DFT results

DFT-LDA run on CuSnO2 (P4mm), two-dimensional crystal, 3-layer stack (remark: doubtful) finished: density of states within about 0.2 eV of the Fermi energy = 0.418 states/eV per atom
DFT-LDA run on TiTaSi4 (F222), (110) surface, 8.3 Å film finished: density of states within about 0.2 eV of the Fermi energy = 0.571 states/eV per atom
GGA-PBE run on TaN, (11-20)-cut slab, about 10 Å thick, with niobium in place of the outermost tantalum finished: density of states within about 0.2 eV of the Fermi energy = 0.442 states/eV per atom
GGA-PBE run on PdAl, (110)-cut slab, around 9 Å in thickness finished: density of states within about 0.2 eV of the Fermi energy = 0.393 states/eV per atom
GGA-PBE run on ZrVSi (P4/nmm), (100)-oriented surface, film thickness 9.2 Å finished: density of states within about 0.2 eV of the Fermi energy = 0.875 states/eV per atom
GGA-PBE run on CoPdGeSi (P21) finished: density of states within about 0.2 eV of the Fermi energy = 0.500 states/eV per atom
AM05 run on alpha-Bi (remark: doubtful: the k-mesh, or the interpolation on it, may be too coarse) finished: density of states within about 0.2 eV of the Fermi energy = 0.047 states/eV per atom
GGA-PBE run on Ag2GeO3 (Pmmn), (100)-oriented surface, film thickness 7.6 Å (remark: doubtful) finished: density of states within about 0.2 eV of the Fermi energy = 0.139 states/eV per atom
GGA-PBE run on Ta2NbC2Si (I4mm) finished: density of states within about 0.2 eV of the Fermi energy = 0.281 states/eV per atom
GGA-PBE run on NiAgAl2 (R3m), (11-20)-oriented surface, film thickness 7.1 Å (remark: doubtful) finished: density of states within about 0.2 eV of the Fermi energy = 0.707 states/eV per atom
DFT-LDA run on ScBC (P63/mmc), (11-20)-oriented surface, film thickness 4.4 Å finished: density of states within about 0.2 eV of the Fermi energy = 0.500 states/eV per atom
GGA-PBE run on ordered W0.5Mo0.5C (P-3m1) finished: density of states within about 0.2 eV of the Fermi energy = 0.344 states/eV per atom, average band velocity magnitude at EF = 3.786 10⁵ m/s